Computed values

orthorhombic Pd3CuGa (Cmcm, #63); DFT (r2SCAN); bare intraband plasma frequency ħω_p 5.55 eV; minimum principal-axis bare plasma energy ħω_p,min 5.16 eV; plasmonic figure of merit −ε′/ε″ at 633 nm 0.50; αs (opaque sample) 34 %; light transmittance τv of a 10 nm layer 31 %; width of the hyperbolic region 0.00 eV
MgPt2 (Pnma); DFT (r2SCAN); bare intraband plasma frequency ħω_p 3.71 eV; minimum principal-axis bare plasma energy ħω_p,min 3.55 eV; plasmonic figure of merit −ε′/ε″ at 633 nm 0.47; αs (opaque sample) 35 %; light transmittance τv of a 10 nm layer 20 %; width of the hyperbolic region 0.00 eV